formula, symmetry, system, experiment, theory, calculated band gap [eV]
H1 K1 S1, "P1, #1", -, -, HSE06, 2.5
ordered CsLi2As0.5Sb0.5, "Pmm2, #25", -, -, HSE06, 1.3
ordered K0.5Na0.5AuS, "Amm2, #38", -, -, HSE06, 2.8
double perovskite Ba2YSbO6, -, -, -, HSE06, 5.8
WO3, Pbcn, -, WO3 (P21/c): band gap 2.7 eV, vdW-DF-cx, 1.5
P2 Se3, "P-3m1, #164", -, -, rVV10, 0.2
α-Bi2SeO5, -, -1.6% biaxial strain in the (100) plane, -, HSE06+D3(BJ), 4.1
K3 Nb2 O8 Y1, "P-3m1, #164", -, -, mTASK, 5.9
Co1 O3 Ti1, "R-3, #148", -, band gap 2.28 eV, SCAN+rVV10, 1.4
ε-In2S3, -, -1% biaxial strain in the (11-20) plane, "unstrained In2S3 (β, I41/amd): band gap 2.1 eV (indirect)", r2SCANh, 1.7
CaMg2Cd2, I4/mmm, on the lattice of CaMg2Zn2, -, HSE12s, 0.0
Mg2CuAlSe4, I-42m, -1.5% biaxial strain in the (100) plane, -, SOGGA, 1.4